Ni₂AuAg (space group Fm3̄m) was studied in DFT-LDA, where its average DOS within approximately ±0.2 eV of the Fermi level equals 1.425 states/eV per atom, its mean Fermi velocity ⟨v_F⟩ equals 1.873 10⁵ m/s, its degree of spin polarisation around E_F equals -22.25 %, its Voigt–Reuss–Hill shear modulus equals 46.89 GPa, its VRH-averaged elastic modulus E equals 130.4 GPa and its elastic constant C11 equals 211.2 GPa.
rhombohedral Bi (space group R-3m) was studied in DFT-LDA, where its average DOS within approximately ±0.2 eV of the Fermi level equals 0.104 states/eV per atom.
Within DFT (PBEsol), Pd₂NiSn (space group P4/mmm) is found to have an average DOS within approximately ±0.2 eV of the Fermi level of 0.470 states/eV per atom, a mean Fermi velocity ⟨v_F⟩ of 1.778 10⁵ m/s, a Voigt–Reuss–Hill shear modulus of 73.00 GPa, a VRH-averaged elastic modulus E of 193.0 GPa, an elastic constant C11 of 250.1 GPa and an elastic constant C12 of 148.8 GPa.
SrAuSi₃ (space group I4mm) was studied in DFT-LDA, where its average DOS within approximately ±0.2 eV of the Fermi level equals 0.249 states/eV per atom.
Within r2SCAN+D3(BJ)+SOC, Y4LiZn (space group P4/mmm) is found to have an average DOS within approximately ±0.2 eV of the Fermi level of 1.189 states/eV per atom.
Within MS-PBEl, Ni₂SnSb (space group R3̄m) is found to have an average DOS within approximately ±0.2 eV of the Fermi level of 0.629 states/eV per atom and a mean Fermi velocity ⟨v_F⟩ of 7.386 10⁵ m/s.
Within DFT (PBEsol), MgCu₃B (space group Amm2) is found to have an average DOS within approximately ±0.2 eV of the Fermi level of 0.368 states/eV per atom, an unscreened plasma energy averaged over polarisation directions of 6.337 eV and a direction-averaged resistivity scaling figure of merit (ρ_0λ) of 9.430 10⁻¹⁶ Ω m².
Within DFT (PBEsol), Sc₃RuCu₂ (space group P4/mmm) is found to have an average DOS within approximately ±0.2 eV of the Fermi level of 0.643 states/eV per atom, a Voigt–Reuss–Hill shear modulus of 51.89 GPa, a VRH-averaged elastic modulus E of 134.9 GPa, an elastic constant C11 of 193.2 GPa, an elastic constant C12 of 74.37 GPa and an elastic constant C13 of 80.37 GPa.